| Crystal | Space group | Method | Result |
|---|---|---|---|
| K2ReOCl5 (potassium oxopentachlororhenate(V)) | Pnma | r2SCAN + spin-orbit coupling | spin-orbit-induced spin splitting in the valence band 0.00 meV; k-linear spin-splitting coefficient of the valence band 0.00 eV Å; conduction band spin-splitting energy 0.00 meV; conduction-band spin-splitting constant α 0.00 eV Å |
| ScMgHfAg | P4mm | DFT (r2SCAN) | volume per atom 20.8 Å³ per atom |
| Ba-Pd-Ag-Bi compound Ba2PdAg3Bi4 | P-4m2 | r2SCAN+rVV10 | product of resistivity and electron mean free path along the least favourable axis 45.3 ×10⁻¹⁶ Ω m² |
| Gd2(BO3)F3 | P21/c | DFT (r2SCAN) | magnetic moment 0.00 μB per atom |
| Fe-Pt compound Fe3Pt | Pmmm | DFT (r2SCAN) | σ_abs/V for a small spherical nanoparticle in water at λ = 400–700 nm 14 μm²/μm³; σ_abs/V for a small spherical nanoparticle in water at λ = 700–1350 nm 5.1 μm²/μm³ |
| Y2Pt4Ga3Ge | P-4m2 | DFT (r2SCAN) | number of 4p electrons per gallium atom in filled states 2.3; occupied Ga 4p band centre relative to EF -3.71 eV; number of 4s electrons per germanium atom in filled states 1.3; occupied Ge 4s band centre relative to EF -9.45 eV; number of 4p electrons per germanium atom in filled states 2.9; occupied Ge 4p band centre relative to EF -4.07 eV |
| niobium gallium carbide (Nb6GaC4) | Cmcm | DFT (r2SCAN) | G 138 GPa; tensile modulus 346 GPa; Poisson's ratio (μ) 0.26; crystallographic density Dx 7.85 g/cc; modulus of hydrostatic compression 239 GPa; Ranganathan–Ostoja-Starzewski anisotropy index 0.27 |
| RuRh2PtGa4 | R-3m | DFT (r2SCAN) | plasma frequency ωp 4.68 eV; RMS Fermi velocity 5.37 ×10⁵ m/s; product of electrical resistivity ρ and carrier mean free path λ 15.9 ×10⁻¹⁶ Ω m²; lowest plasma frequency ωp 4.00 eV; maximum plasma energy ħω_p 4.99 eV; ρλ product along the best axis 14.5 ×10⁻¹⁶ Ω m² |
| Li-Ru-Ga compound LiRuGa2 | Fm-3m | DFT (r2SCAN) | colour parameter L* 82; CIELAB a* 0.00; b* (CIELAB color) 2; chroma C* 2 |
| Mo-Rh-Pd compound MoRh2Pd | Pmmn | DFT (r2SCAN) | intensity reflection coefficient at 450 nm 69 %; intensity reflection coefficient at 550 nm 67 %; intensity reflection coefficient at 633 nm 66 %; intensity reflection coefficient at 650 nm 66 % |
| lanthanum magnesium phosphide (La6Mg23P) | Fm-3m | DFT (r2SCAN) | plasma frequency ωp 2.06 eV; RMS Fermi velocity 2.21 ×10⁵ m/s; product of electrical resistivity ρ and carrier mean free path λ 31.2 ×10⁻¹⁶ Ω m² |
| PdAgAuSn2 | P4/nmm | DFT (r2SCAN) | colour parameter L* 90; CIELAB a* -1; b* (CIELAB color) 4; chroma C* 4 |
| C10H13N3O3 | P2_1 | r2SCAN+rVV10 | E above hull 283 meV atom⁻¹; cohesive energy (E_coh) 4.68 eV atom⁻¹; crystallographic density Dx 1.50 g/cc |
| Ce3AsS5Cl2 | Cc | DFT (r2SCAN) | arsenic electric field gradient (Vzz) -16.7 ×10²¹ V/m²; electric field gradient asymmetry η at the arsenic nucleus 0.06; As NQCC (absolute value) 126 MHz; frequency of the uppermost As NQR line 63.0 MHz |
| TiCl2 (titanium dichloride) | Pc | r2SCAN+U+rVV10 | c-axis electron effective mass 1.8 m₀; b-axis electron effective mass 6.7 m₀; me* (⊥ bc) 18 m₀ |
| ordered HfAs0.5P0.5 | R3m | DFT (r2SCAN) | shortest Hf–P distance 2.55 Å; shortest Hf–As distance 2.74 Å |
| barium strontium calcium sulfide (Ba3SrCa2S6) | C2/m | r2SCAN+rVV10 | shortest Ca–S distance 2.93 Å; shortest Sr–S distance 3.00 Å; shortest Ba–S distance 3.10 Å |
| yttrium scandium phosphide (YSc3P3) | P2_13 | DFT (r2SCAN) | volume per atom 18.9 Å³ per atom |
| potassium copper niobium selenide (KCu2NbSe4) | Ama2 | r2SCAN + spin-orbit coupling | r2SCAN+SOC band gap 1.60 eV |
| gallium zirconium sulfide (GaZr4S8) | F-43m | DFT (r2SCAN) | number of 4s electrons per gallium atom in filled states 1.2; occupied Ga 4s band centre relative to EF -7.93 eV; number of 4p electrons per gallium atom in filled states 1.5; number of 4d electrons per zirconium atom in filled states 2.8; number of 3p electrons per sulfur atom in filled states 4.6; occupied S 3p band centre relative to EF -4.25 eV |
| MgBeSe2 | Cm | r2SCAN + spin-orbit coupling | spin-orbit-induced spin splitting in the valence band 0.00 meV; k-linear spin-splitting coefficient of the valence band 0.15 eV Å; conduction band spin-splitting energy 0.00 meV |
| C30H16CuN6O2 | P-1 | r2SCAN+rVV10 | shortest C–H distance 1.08 Å; shortest C–N distance 1.16 Å; shortest C–O distance 1.30 Å; shortest C–C bond length 1.36 Å; shortest Cu–N distance 1.93 Å |
| Rb4P2Se9 | C2/c | r2SCAN+rVV10 | G 8.2 GPa; tensile modulus 21.0 GPa; Poisson's ratio (μ) 0.28; crystallographic density Dx 3.86 g/cc; modulus of hydrostatic compression 16.2 GPa; Ranganathan–Ostoja-Starzewski anisotropy index 0.50 |
| Y-Pd-Bi compound YPd7Bi2 | I4/mmm | DFT (r2SCAN) | product of resistivity and electron mean free path along the least favourable axis 24.8 ×10⁻¹⁶ Ω m² |